First-principles data

clean (0001) facet of Ru, reaction SiH3(NiPr2) → SiH2(NiPr2)* + H* (SiH3(NiPr2) = (diisopropylamino)silane) at a full inhibitor layer of aniline (bound by aniline → C6H6N* + ½ H2; 1.9 per nm²), simulation cell cross-section 1.57 nm² | rev-vdW-DF2//r2SCAN+rVV10 (remark: not checked against measurements) | transition-state level, with the zero of energy at the separated reactants: -2.83 eV | adsorbed-product state energy with respect to the isolated reactants: -2.98 eV
amorphous SiO2 with 4.1 OH per nm², reaction O-[C3H9Si]* + Ta(NMe2)5 → O-Ta(NMe2)4* + [C3H9Si]NMe2 (Ta(NMe2)5 = pentakis(dimethylamido)tantalum) at a full inhibitor layer of (dimethylamino)trimethylsilane (bound by SiMe3(NMe2) + H* → SiC3H9* + C2H7N; 2.8 per nm²), 1.45 nm² cell | optB88-vdW//r2SCAN+rVV10 (remark: not checked against measurements; from a constrained structure, not a true saddle; one patch of a glass that a learned potential made; the slab has a lower form) | transition-state level, with the zero of energy at the separated reactants: 2.60 eV | energy barrier with respect to the adsorbed state: 3.54 eV
amorphous Si3N4 with 4.3 NH2 and 4.3 NH per nm², reaction N-H* + Ru(cymene)(chd) → N-Ru(cymene)(chd·H)* (Ru(cymene)(chd) = (1,3-cyclohexadiene)(p-cymene)ruthenium) at a full inhibitor layer of acetylacetone (enol) (bound by Hacac + NH2* → C5H7O2* + NH3; 3.4 per nm²), less one molecule per cell,, 1.16 nm² cell | r2SCAN+rVV10 (remark: not checked against measurements; a higher saddle may lie on the way; a spectator ligand has slipped on or left its metal; from a constrained structure, not a true saddle; its edge-sharing tetrahedra may be unusually reactive; one patch of a glass that a learned potential made; the slab has a lower form) | transition-state level, with the zero of energy at the separated reactants: 3.96 eV | shift of the transition-state energy by the inhibitor, inhibited less uninhibited surface, each at its best site: 3.33 eV
clean (110) facet of W, reaction SiH2I2 → SiH2I* + I* at a full inhibitor layer of butanethiol (bound by BuSH → C4H9* + S* + ½ H2; 2.7 per nm²), simulation cell cross-section 1.48 nm² | optB88-vdW//r2SCAN+rVV10 (remark: not checked against measurements; the inhibitors move aside, over an unknown barrier; the top may be a constrained point on the way into the layer) | transition-state level, with the zero of energy at the separated reactants: 0.39 eV
a-Al2O3 slab with 7.2 surface OH per nm², reaction O-H* + PCl3 → O-PCl2* + HCl, simulation cell cross-section 1.11 nm² | rev-vdW-DF2//r2SCAN+rVV10 (remark: r2SCAN+rVV10 missed its lab check on barriers; a lower path may exist; one patch of a glass that a learned potential made; other bonds change too; the slab has a lower form) | transition-state level, with the zero of energy at the separated reactants: 0.11 eV
a-HfO2 slab with 6.7 surface OH per nm², reaction O-H* + HfCl4 → O-HfCl3* + HCl at a full inhibitor layer of 3-hexyne (bound by hexyne + H* → C6H11*; 2.5 per nm²), simulation cell cross-section 1.19 nm² | HSE06-D3(BJ)//r2SCAN+rVV10 (remark: not checked against measurements; includes a rearrangement of the surface; one patch of a glass that a learned potential made) | transition-state level, with the zero of energy at the separated reactants: -0.42 eV | energy barrier with respect to the adsorbed state: 1.19 eV | shift of the transition-state energy by the inhibitor, inhibited less uninhibited surface, each at its best site: 1.35 eV | adsorbed-product state energy with respect to the isolated reactants: -0.55 eV | reaction energy from the separated reactants to the separated products: -0.41 eV